DFT results

Crystal  Case  Theory  Newly formed Si–F bond distance in the product state [Å]
silicon (100) surface in the 2×1 reconstruction with one chlorine atom at each end of every dimer  etch step (*Si)2(*SiCl)Si• + SF6(g) → (*Si)2(*SiCl)SiF + SF5(g) (the dangling bond taking F from SF6), lateral cell size: 1.18 nm²  r2SCAN+rVV10  1.60